DFT results

SnPbGe2 (P3m1) was studied in rev-vdW-DF2, where its lowest zone-center optical phonon frequency (negative if imaginary) equals 20.66 1/cm.

tetragonal nickel copper silicide Ni2CuSi (I4/mmm) was studied in DFT (PBEsol), where its lowest zone-center optical phonon frequency (negative if imaginary) equals 165.7 1/cm.